DFT results

Crystal  System  Theory  Remark  Segregation energy from the same defect in bulk Si (negative if bound) [eV]
diffusion of the B interstitial or interstitialcy along the Σ5 (210)[001] symmetric tilt grain boundary in diamond-cubic Si  with charge 0  GGA-PBEsol  not checked against measurements  -0.61